Calculated properties

intermetallic W2IrPt in P4/mmm, #123 / SOGGA (remark: doubtful) / density of states within about 0.2 eV of the Fermi energy: 0.497 states/eV per atom / mean Fermi velocity ⟨vF⟩: 5.414 10⁵ m/s / c-axis Drude plasma frequency: 4.699 eV
Sn5C4Ge in Cm, #8 / r²SCAN+SOC (remark: doubtful: it includes the strain energy of another functional's geometry) / E_form: 0.70 eV per atom